{"formula": "rhombohedral CGeSi12", "sg": "R3m", "case": "Ga(Ge) defect, sublattice concentration 1/4", "xc": "DFT-PBEsol", "substitutional energy [eV]": 0.46}
{"formula": "tetragonal MnPt3Si4Y2", "sg": "P-4m2", "case": "V(Pt) (q = 0) defect (4-fold site), 30-atom host supercell", "xc": "WC", "density of states within about 0.4 eV of the Fermi energy [states/eV per atom]": 0.496, "spin polarisation near the Fermi level [%]": -6.57, "net spin magnetization integrated over the cell [μ_B]": 7.994, "max. atomic spin moment ms [μ_B]": 2.694}
{"formula": "cotunnite HfO2", "sg": "Pnma", "case": "Pb(Hf) defect, sublattice concentration 1/8", "xc": "r2SCAN+rVV10", "substitutional energy [eV]": 8.89}
{"formula": "Ta5Co", "sg": "Cmmm", "xc": "DFT-r2SCAN", "cell length a [Å]": 4.606, "cell length b [Å]": 13.33, "unit cell dimension c [Å]": 3.259, "mass density [g cm⁻³]": 15.99, "nearest-neighbor distance averaged over all atoms [Å]": 2.711, "minimum interatomic distance [Å]": 2.673}
{"formula": "tetragonal AlSiY", "sg": "I41md", "xc": "vdW-DF3-opt2", "density of states within about 0.4 eV of the Fermi energy [states/eV per atom]": 0.224}
{"formula": "monoclinic Pb4S4SeSn", "sg": "Cm", "xc": "DFT (LDA)", "calculated energy gap between occupied and unoccupied states [eV]": 0.165}
{"formula": "orthorhombic Nb3TaW5", "sg": "Imm2", "xc": "DFT-HSE06", "calculated E_gap [eV]": 0.00}
{"formula": "orthorhombic As3Ba2Pd3", "sg": "Immm", "case": "V(Pd) (q = 0) defect (site 2 of 4), 32-atom supercell, elemental reference states", "xc": "DFT-PBEsol", "formation energy E_f [eV]": 1.03}
{"formula": "monoclinic Al7As7InSb", "sg": "Cm", "case": "Al(As) (q = 0) defect (site 1 of 7), 48-atom supercell, elemental reference states", "xc": "PET-OMat-S (machine-learned potential)", "formation energy E_f [eV]": 3.30}
{"formula": "tetragonal Cu4Pt3", "sg": "I4/mmm", "xc": "PET-OMat-S (machine-learned potential)", "cell volume per atom [A^3/atom]": 13.5}
{"formula": "orthorhombic Si3Ti2V (010)", "sg": "Amm2", "case": "5.6-Å-thick slab", "xc": "DFT-PBEsol", "density of states within about 0.2 eV of the Fermi energy [states/eV per atom]": 0.780}
{"formula": "tetragonal Al5NiY", "sg": "P4/mmm", "case": "Hf(Y) defect, sublattice concentration 1/4", "xc": "r2SCAN+SOC", "substitutional energy [eV]": 0.18}